DFT results

Ga4Mn2RhRu5 (Cm, No. 8) / DFT (PBEsol) (remark: not the ground state) / calculated band gap 0.0 eV
HfMoN (110) surface (P4/nmm, No. 129), film thickness 9.0 Å / HSE06 hybrid DFT / calculated band gap 0.0 eV
K2TeBr4I2 (C2/m), (001) surface, 6.4 Å film / vdW-DF-cx / calculated band gap 2.1 eV
SrAu2Zn2 (I4/mmm) / HSE06 hybrid DFT / calculated band gap 0.0 eV
AsHfPZr (P-3m1, No. 164) / HSE06 hybrid DFT / calculated band gap 0.0 eV
Cu3Ga2Mg (P63/mmc, No. 194) / HISS / calculated band gap 0.0 eV
AlCuSSe (010) surface (Cc, No. 9), film thickness 11.5 Å / HISS / calculated band gap 3.3 eV
AlNi8 (001) surface (I4/mmm, No. 139), film thickness 5.2 Å / HSE06 hybrid DFT / calculated band gap 0.0 eV
In5S3Sb3 (Pmm2, No. 25) / sX-LDA (remark: doubtful: the gap is so narrow that the bands may be crossed or inverted) / calculated band gap 0.1 eV
AsBiSe3 (R3m, No. 160), two-dimensional crystal, 3-layer slab / rVV10 / calculated band gap 0.3 eV
PtTa5 (100) surface (C2/m, No. 12), film thickness 19.3 Å / HISS / calculated band gap 0.0 eV
PPt3Y (100) surface (I4mm, No. 107), film thickness 7.9 Å / HSE06 hybrid DFT / calculated band gap 0.0 eV
AgMg3Sr4 (110) surface (P4/mmm, No. 123), film thickness 8.6 Å / HSE06 hybrid DFT / calculated band gap 0.0 eV
AlKSTe (I212121, No. 24) / PBEsol+D3(BJ) (remark: doubtful: it relaxed to a cell whose proportions differ from the given one's by over 8%) / calculated band gap 2.8 eV
Cl2Lu2Sn (P-3m1, No. 164) / optB88-vdW / calculated band gap 0.0 eV
Ga6Mn5 (001) surface (Immm, No. 71), film thickness 5.9 Å / HSE12 / calculated band gap 0.0 eV
CaCu2Mg2, (010)-oriented film, ~9 Å thick, indexed on the ordered crystal's axes, outermost Mg replaced by In / HSE06 hybrid DFT / calculated band gap 0.0 eV
CuInSn2 (P4/mmm, No. 123) / HSE06 hybrid DFT / calculated band gap 0.0 eV
RhScTe (F-43m, No. 216) / GW (G0W0 from HSE06) / calculated band gap 0.8 eV
Ag5Al (Cmmm), (010) surface, 18.1 Å film / HSE06 hybrid DFT / calculated band gap 0.0 eV
Ir5V3 (Amm2, No. 38) / HSE06 hybrid DFT / calculated band gap 0.0 eV
Al7Ca3Cu2 (100) surface (C2/m, No. 12), film thickness 9.0 Å / HSE06 hybrid DFT / calculated band gap 0.0 eV
Ra2LaOsO6 (Fm-3m), (110) surface, 6.1 Å film / DFT (PBEsol) (remark: not the ground state; doubtful: the gap is so narrow that the bands may be crossed or inverted) / calculated band gap 0.0 eV
YZn3 (001) surface (Pnma, No. 62), film thickness 5.0 Å / HSE06 hybrid DFT / calculated band gap 0.0 eV
FeSn2 (I4/mcm) / DFT (PBEsol) (remark: not the ground state) / calculated band gap 0.0 eV
Au3In4Sb2 (010) surface (Immm, No. 71), film thickness 7.0 Å / r²SCAN+SOC / calculated band gap 0.0 eV
GaS (Pnnm) / HISS / calculated band gap 3.0 eV; vs experiment: GaS (β): band gap 2.5 eV (indirect)
CoLa4Sb2 (Cmmm, No. 65) / HSE06 hybrid DFT / calculated band gap 0.0 eV
Cu3Au-type Ir3Ta (311) surface, film thickness 3.5 Å / HSE06 hybrid DFT / calculated band gap 0.0 eV
Al4CoRu3 (100) surface (I4/mmm, No. 139), film thickness 4.2 Å / HSE06 hybrid DFT / calculated band gap 0.0 eV
CaF6Ti, (001)-oriented film, approximately 8 Å thick / HSE06 hybrid DFT / calculated band gap 7.0 eV
NbPt2, (110)-oriented film, approximately 10 Å thick / HSE06 hybrid DFT / calculated band gap 0.0 eV